electron-induced fragmentation of a free Sn(O2CH)2 molecule into Sn(O2CH) + O2CH⁺ + 2e⁻ with the ion in a rearranged structure; PBE0-D3(BJ)//ωB97X-D3(BJ) (remark: not checked against measurements); 0 K thermochemical limit for the reaction 11.72 eV
O-site vacancy in 1:2 In:Zn amorphous oxide (cation atomic ratio), 156-atom cell, configuration 1; HISS + transition-state theory with r²SCAN prefactors (remark: a learned potential made the glass; not checked against measurements); log10 of the defect diffusion coefficient in cm²/s for charge state +2 at 100 °C -19.5; log10 of the defect diffusion coefficient in cm²/s for charge state +2 at 200 °C -15.6; log10 of the defect diffusion coefficient in cm²/s for charge state +2 at 300 °C -13.1; log10 of the defect diffusion coefficient in cm²/s for charge state +2 at 400 °C -11.3
wurtzite gallium mononitride (P63mc), W_{i} defect, net spin moment: 1 μB for charge +1, 0 μB for charge 0; HISS (remark: the same atoms are lower as another defect; such values missed their lab check); luminescence band width at 0 K for capture of a hole by the defect with charge 0 0.36 eV
monoclinic gallia, F_{i} defect, defects of charge -1 at 1×10²⁰ cm⁻³, no scattering by free electrons or holes, mean over crystal directions; PBEsol (partly with r²SCAN force constants) + T-matrix and Boltzmann transport (remark: the same calculation in r2SCAN missed its lab check on dopants that give free carriers; the defect's scattering is probably a little low; probably a little high, from the phonon mesh); κL reduction at 300 K 13 %; thermal resistivity increment ΔW (300 K) 9.1 m K/kW
reaction Al(Me-amd)* → Al* + Me-amd* on Al-terminated θ-CuAl2(001), Me-amd: N,N'-dimethylacetamidinate; harmonic transition-state theory on r²SCAN+rVV10//rev-vdW-DF2 (remark: the same calculation in rev-vdW-DF2 missed its lab check on barriers); log10 of the forward rate constant in s⁻¹ at 200 °C 8.8; log10 of the forward rate constant in s⁻¹ at 300 °C 9.7; log10 of the forward rate constant in s⁻¹ at 400 °C 10.4; log10 kb (s⁻¹ per site, unit coverages) at 300 °C 6.4
IrAl-on-IrAl(110) thermal ALD (Al/Ir-terminated starting surface, Ir(CH2CHCH2)3 pulse, then AlCl3 pulse, then H2 pulse), doses: 10 Pa for 2 s then 100 Pa for 10 s then 100 Pa for 10 s, with 5 s purges; a mean-field microkinetic model on rev-vdW-DF2 (worse than guessing on published processes) (remark: this model missed its lab check; the model has no sink for the precursor's carbon, so any that stays limits growth; rests on which adsorbates are assumed to crowd each other; the precursor may go on decomposing, so the real window may end far lower; the film may be impure); T_min of the ALD window (scan range 50–400 °C) 275 °C
non-crystalline In-Ga oxide of metal composition In:Ga = 1:2, Ga atom (bonded to 5 O; 3.64 Å from the defect) at an O vacancy (charge 0; the missing O was bonded to 4 Ga; nearest metals Ga at 1.8 Å, Ga at 2.1 Å, Ga at 2.3 Å, Ga at 2.3 Å and Ga at 3.2 Å); r2SCAN (remark: such values missed their lab check; a learned potential made the glass); ⁷¹Ga C_Q -15.8 MHz; electric field gradient asymmetry parameter 0.81
surface reaction CH2CHCH2_ads → CH2CCH2_ads + H_ads on single-crystal Ir(211); harmonic transition-state theory on r²SCAN+rVV10//rev-vdW-DF2 (remark: the same calculation in rev-vdW-DF2 missed its lab check on barriers); log10 of the forward rate constant in s⁻¹ at 200 °C 6.1; log10 of the forward rate constant in s⁻¹ at 300 °C 7.2; log10 of the forward rate constant in s⁻¹ at 400 °C 8.0; log10 kb (s⁻¹ per site, unit coverages) at 300 °C 7.6
B substituting for Si at the coincidence interface of tetragonal MoSi2(110) with β-Si3N4(0001), area per solute 0.53 nm², supercell with 3:1 surface cells, rotation angle 29.9°, in-plane strains in Si3N4 of 3.1% and 2.8%; r2SCAN (remark: not checked against measurements; an idealized interface, with no sites tried inside the Si3N4; the solute relaxes over 1 Å off that site); segregation energy at the most stable site, relative to a substitutional site in bulk MoSi2 (negative = favorable segregation) -0.91 eV
InGaZnO4 (amorphous, low density, 5.24 g/cm³), O atom (bonded to 1 In and 2 Ga; 3.51 Å from the defect) at interstitial H (charge -1; as a hydroxyl; nearest metals Ga at 2.4 Å, Zn at 2.5 Å, Ga at 3.1 Å, Ga at 3.6 Å and Zn at 3.6 Å); LAK on r²SCAN geometries (remark: such values missed their lab check; a learned potential made the glass; it may ionize in a larger cell; metals trap two of the electrons, and in HSE06 such forms are almost never as stable as charge +1; includes a lasting rearrangement of the glass); ¹⁷O quadrupole coupling C_Q (eQV_zz/h) 4.26 MHz
α-cristobalite SiO2(101) slab with single (Q3) silanols at a coverage of 4.9 nm⁻², Hf atom (in C6H16HfN2; bonded to 2 N, and to 2 O of the surface) of the adsorbed product of the step O-H* + O-Hf(NEtMe)3* → (O)2Hf(NEtMe)2* + HNEtMe (earlier: Hf(NEtMe)4 binds at O-H and loses NEtMe as HNEtMe), coverage = 0.61/nm2; HSE06 ΔSCF on r²SCAN+rVV10 geometries (remark: its lab check passed, but had no case like this; its calibration, in a metal, may not carry over; the product may have lower forms; less sure for a transition metal in a compound); EB(Hf 4f7/2) (adsorbate-free surface E_vac = 0, calibrated to one experimental line) 21.78 eV
WSi2 (tungsten silicide) (I4/mmm), Pt_{W} defect; RPBE + defect scattering theory (remark: not checked against measurements; only the initial slope, as a whole at.% may add far less); isotropic average of the dilute-limit defect resistivity per at.% 97.4 μΩ cm per at.%
O vacancy in the vicinity of the a-In3GaZn2O8/a-HfO2 interface, 1.2 Å into the amorphous HfO2 from interface 2, total charge +2, reaction: H in the O vacancy + H on a nearby anion → the vacancy + H2; r2SCAN (remark: one path at one site in one model; an end point may not be fully relaxed; may include a change elsewhere in the stack; the reactants have a lower arrangement; not checked against measurements); forward barrier height 0.55 eV; energy change of the reaction (products minus reactants) 0.12 eV
Rh(acac)(cod) adsorbed on Rh(111) precovered with 0.6 acac per nm², 1.57 nm² cell, acac: acetylacetonate, cod: 1,5-cyclooctadiene; rev-vdW-DF2; net adsorbate charge (Bader partitioning of the electron density) -0.36 e; ΔWF on adsorption -0.95 eV; highest adsorbate normal-mode frequency (harmonic approximation) 3049 cm⁻¹
EtCpH(ads) on Mo(110), EtCpH: 1-ethylcyclopentadiene; detailed balance with unit sticking on RPBE//rev-vdW-DF2 (remark: the same calculation in rev-vdW-DF2 missed its lab check on binding energies); log10 k_des(200 °C) in s⁻¹ 10.1; log10 k_des(300 °C) in s⁻¹ 11.7; log10 k_des(400 °C) in s⁻¹ 12.7
gas-phase ion-pair formation e⁻ + ZnMe(NEt2) → ZnMe⁻ + NEt2⁺ (rearranged) + e⁻; PBE0-D3(BJ)//ωB97X-D3(BJ) (remark: not checked against measurements); 0 K thermochemical limit for the reaction 7.32 eV